r²SCAN run on tetragonal Nb₄Pt (I4/m, tetragonal) finished: density of electronic states g(E) within roughly 0.4 eV on either side of the Fermi level = 0.823 states/eV per atom, maximum zone-centre phonon frequency ω_max of the modelled cell = 254.2 cm-1
HSE run on LuScGa4S8 (C2/m) finished: density of electronic states g(E) within roughly 0.4 eV on either side of the Fermi level = 0.258 states/eV per atom
r²SCAN-L run on AgCuSb (F-43m) finished: density of electronic states g(E) within roughly 0.4 eV on either side of the Fermi level = 0.391 states/eV per atom
vdW-DF-C09 run on orthorhombic NbNi₂Si₂ (Fmmm, orthorhombic) finished: density of electronic states g(E) within roughly 0.4 eV on either side of the Fermi level = 0.578 states/eV per atom
r²SCAN run on tetragonal B₃N₂Sb (P4̄m2, tetragonal) finished: density of electronic states g(E) within roughly 0.4 eV on either side of the Fermi level = 0.185 states/eV per atom
SG4 run on tetragonal Mg₄NbS₅ (I4/m, tetragonal) finished: density of electronic states g(E) within roughly 0.4 eV on either side of the Fermi level = 0.448 states/eV per atom
optB88-vdW run on L10 PtMn, ε_biax = +2.25% in the (110) plane, all other strains zero finished: density of electronic states g(E) within roughly 0.4 eV on either side of the Fermi level = 0.561 states/eV per atom, largest single-site spin moment (m_max) = 3.644 μB, elastic strain energy = 16.93 meV atom⁻¹, half-trace of the in-plane stress tensor (compression negative) = 7.847 GPa; vs measured: unstrained PtMn (P4/mmm): ordered moment 4.3 μB (for Mn, neutron diffraction)
r²SCAN run on orthorhombic Ge₂Sn₂Si₃C (Amm2, orthorhombic) finished: density of electronic states g(E) within roughly 0.4 eV on either side of the Fermi level = 0.081 states/eV per atom, maximum zone-centre phonon frequency ω_max of the modelled cell = 539.6 cm-1
r²SCAN+SOC run on orthorhombic tantalum mononitride (Cmcm, orthorhombic) finished: density of electronic states g(E) within roughly 0.4 eV on either side of the Fermi level = 0.229 states/eV per atom
r²SCAN run on Pt2AgAu5 (I4/mmm) finished: density of electronic states g(E) within roughly 0.4 eV on either side of the Fermi level = 0.390 states/eV per atom
GGA-PBEsol run on orthorhombic Mg₂ScTi₃C₂Sn₂ (Fmmm, orthorhombic) finished: density of electronic states g(E) within roughly 0.4 eV on either side of the Fermi level = 0.655 states/eV per atom, Hill shear modulus = 81.88 GPa, Hill-averaged Young's modulus = 200.2 GPa, maximum zone-centre phonon frequency ω_max of the modelled cell = 625.0 cm-1, energy of mixing ΔE_mix (reference states: MgSc₂CSn and MgTi₂CSn, both in space group P4/mmm) = 14.78 meV atom⁻¹, isotropic Poisson ratio (VRH) = 0.222
GGA-PBEsol run on triclinic LiSrCuCl₃F₃ (P1, triclinic) (remark: not the ground state) finished: density of electronic states g(E) within roughly 0.4 eV on either side of the Fermi level = 0.324 states/eV per atom, spin polarization near E_F = -30.38 %, largest single-site spin moment (m_max) = 0.606 μB